PET-MAD-S 1.6 (machine-learned potential) gives LiZn2GaCd (I-4m2) a min. optical phonon freq. at Γ (imag. as negative) of 70.58 cm^-1.

rVV10 gives rhombohedral InS (R-3m) a min. optical phonon freq. at Γ (imag. as negative) of 45.20 cm^-1.